{"compound": "ZrIrCuIn", "space_group": "No. 216", "method": "DFT (PBEsol)", "DOS within ~0.2 eV of E_F [states/eV per atom]": 0.708, "average Fermi velocity [10⁵ m/s]": 3.701, "Hill shear modulus [GPa]": 41.34, "Young's modulus (Voigt–Reuss–Hill average) [GPa]": 114.7, "elastic stiffness constant C11 [GPa]": 192.9, "elastic stiffness constant C12 [GPa]": 158.5}
{"compound": "TiNbRu4Al2", "space_group": "No. 25", "method": "r2SCAN meta-GGA", "DOS within ~0.2 eV of E_F [states/eV per atom]": 0.664}
{"compound": "TiAgAu", "space_group": "No. 107", "method": "rev-vdW-DF2", "DOS within ~0.2 eV of E_F [states/eV per atom]": 0.611, "average Fermi velocity [10⁵ m/s]": 2.180, "spin polarization near the Fermi level [%]": 29.50, "highest spin magnetic moment among all atomic sites [μB]": 0.301}
{"compound": "Ta4Ge3Sn", "space_group": "R3m", "method": "HSE06 hybrid DFT", "DOS within ~0.2 eV of E_F [states/eV per atom]": 0.544}